Computed values

According to r2SCAN meta-GGA, a (100)-oriented Cd3SeS2 surface [Imm2, orthorhombic] (8.4 Å film) has an electron affinity of 4.2 eV.
At the DFT (PBE) level, a two-dimensional crystal of BiSbI6 shows an electron affinity of 4.0 eV.